Calculated properties

We ran DFT-HSE06 on Cs4BaSr3As2Sb2 (space group Fmm2) (remark: doubtful: it includes the strain energy of another functional's geometry) and found that its excess enthalpy over a mechanical mixture of P4mm Cs2Sr2AsSb and P4mm Cs2Ba2AsSb is 3.200 meV per atom.